Calculations on CdZnSe2 (I-42d) (carriers: both) with HSE06 yield a smallest HSE06-calculated vertical energy difference between the electron band and the next band near the CB edge of 1.83 eV, a min[E_CB2(k) − E_CB1(k)] for k near the CBM (HSE06, up to 5 eV) of 1.83 eV, a smallest eigenvalue of the HSE06 hole effective mass tensor of 0.67 m_e, a HSE06-calculated hole mass mh along the highest-mass direction of 0.68 m_e, a HSE06 density-of-states hole mass mdh of 0.87 m_e and an assured hole density-of-states effective mass (HSE06) of 0.87 m_e. Calculations on CaPbSe2 (I41/amd) (carriers: both) with HSE06 yield a smallest HSE06-calculated vertical energy difference between the electron band and the next band near the CB edge of 0.00 eV, a min[E_CB2(k) − E_CB1(k)] for k near the CBM (HSE06, up to 5 eV) of 0.00 eV, a smallest eigenvalue of the HSE06 hole effective mass tensor of 0.15 m_e, a HSE06-calculated hole mass mh along the highest-mass direction of 5.73 m_e, a HSE06 density-of-states hole mass mdh of 1.29 m_e and an assured hole density-of-states effective mass (HSE06) of 1.29 m_e.